{"compound": "Pt (111)–orthorhombic perovskite-structured LaGaO3 (010) interface", "method": "r²SCAN+rVV10", "interfacial spacing d [angstrom]": 1.89}
{"compound": "Ag (001)–TiO2 (110) (rutile type) interface", "method": "r²SCAN+rVV10", "interfacial spacing d [angstrom]": 1.89}
{"compound": "Ti (0001)–β-YF3-structured YF3 (010) interface", "method": "r²SCAN+rVV10", "interfacial spacing d [angstrom]": 1.66}
{"compound": "Zr(0001) on CaF2(111) (fluorite structure)", "method": "r²SCAN+rVV10", "interfacial spacing d [angstrom]": 2.45}
{"compound": "Cu (111)–wolframite-structured InTaO4 (010) interface", "method": "r²SCAN+rVV10", "interfacial spacing d [angstrom]": 1.87}
{"compound": "Rh (001)–HfO2 (111) (baddeleyite type) interface", "method": "r²SCAN+rVV10", "interfacial spacing d [angstrom]": 1.52}
{"compound": "Re(0001) on Sr-ended SrHfO3(010) (orthorhombic perovskite structure)", "method": "r²SCAN+rVV10", "interfacial spacing d [angstrom]": 2.52}
{"compound": "Mo(110) on NaF(001) (rock salt structure)", "method": "r²SCAN+rVV10", "interfacial spacing d [angstrom]": 2.47}
{"compound": "Pd (001)–rock salt-structured NaF (001) interface", "method": "r²SCAN+rVV10", "interfacial spacing d [angstrom]": 2.65}
{"compound": "Ni (001)–TaN (110) (rock salt type) interface", "method": "r²SCAN+rVV10", "interfacial spacing d [angstrom]": 1.94}
{"compound": "Sb (0001)–zabuyelite-structured Li2CO3 (001) interface", "method": "r²SCAN+rVV10", "interfacial spacing d [angstrom]": 3.19}
{"compound": "Cu (001)–HfO2 (210) (polar orthorhombic hafnia type) interface", "method": "r²SCAN+rVV10", "interfacial spacing d [angstrom]": 1.80}
{"compound": "CuAu (101)–andalusite-structured Al2SiO5 (101) interface", "method": "r²SCAN+rVV10", "interfacial spacing d [angstrom]": 1.74}
{"compound": "Al (111)–β-YF3-structured YF3 (001) interface", "method": "r²SCAN+rVV10", "interfacial spacing d [angstrom]": 2.19}
{"compound": "Ni (111)–BaO-terminated cubic perovskite-structured BaTiO3 (001) interface", "method": "r²SCAN+rVV10", "interfacial spacing d [angstrom]": 2.35}
{"compound": "TiN(001) on ZrO2(−111) (baddeleyite structure)", "method": "r²SCAN+rVV10", "interfacial spacing d [angstrom]": 1.82}
{"compound": "Ir (001)–fluorite-structured ThO2 (110) interface", "method": "r²SCAN+rVV10", "interfacial spacing d [angstrom]": 2.26}
{"compound": "Pd (111)–rock salt-structured LiCl (110) interface", "method": "r²SCAN+rVV10", "interfacial spacing d [angstrom]": 2.45}
{"compound": "Ag (111)–rock salt-structured LiCl (110) interface", "method": "r²SCAN+rVV10", "interfacial spacing d [angstrom]": 2.76}
{"compound": "Sb (0001)–orthorhombic perovskite-structured CaTiO3 (001) interface", "method": "r²SCAN+rVV10", "interfacial spacing d [angstrom]": 2.74}
{"compound": "Pd(111) on ScPO4(100) (zircon structure)", "method": "r²SCAN+rVV10", "interfacial spacing d [angstrom]": 2.00}
{"compound": "Pt (111)–Al2O3 (01−12) (corundum type) interface", "method": "r²SCAN+rVV10", "interfacial spacing d [angstrom]": 2.11}
{"compound": "Ti(0001) on Sc2O3(110) (bixbyite structure)", "method": "r²SCAN+rVV10", "interfacial spacing d [angstrom]": 1.36}
{"compound": "Fe (110)–GeO2 (110) (rutile type) interface", "method": "r²SCAN+rVV10", "interfacial spacing d [angstrom]": 1.70}